According to PET-OMat-S (machine-learned potential), Ti2V3Mn in R-3m has an incompressibility of 157 GPa.